(11-20) MgSc2Se surface (R-3m), 7.2 Å film / r2SCAN / average DOS within approximately ±0.2 eV of the Fermi level: 0.789 states/eV per atom
In2Al2N3As (Pm), neutral Al-on-In antisite (site 2 of 4), 32-atom cell, from the pure elements / MACE-MPA-0 (machine-learned potential) / formation energy E_f: -2.30 eV